bond scission of adsorbed CCHCCHCHO that gives CCHCCHCO* and H* on ruthenium (0001) / harmonic transition-state theory on optB88-vdW//rev-vdW-DF2 (remark: the same calculation in rev-vdW-DF2 missed its lab check on barriers) / log₁₀ of the forward rate constant kf (s⁻¹) at 200 °C: 11.5 / log₁₀ of the forward rate constant kf (s⁻¹) at 300 °C: 11.7 / log₁₀ of the forward rate constant kf (s⁻¹) at 400 °C: 11.9 / log10 kb (s⁻¹ per site, unit coverages) at 300 °C: 8.4
conversion of adsorbed CH3CHO and adsorbed oxygen into adsorbed CH2CHO and adsorbed OH on Mo(110) / harmonic transition-state theory on optB88-vdW//rev-vdW-DF2 (remark: the same calculation in rev-vdW-DF2 missed its lab check on barriers) / log10 of the forward rate coefficient in s⁻¹ per surface site at 200 °C, for unit coverages of the reactants: -1.9 / log10 of the forward rate coefficient in s⁻¹ per surface site at 300 °C, for unit coverages of the reactants: 0.6 / log10 of the forward rate coefficient in s⁻¹ per surface site at 400 °C, for unit coverages of the reactants: 2.3 / log10 kb (s⁻¹ per site, unit coverages) at 300 °C: 6.6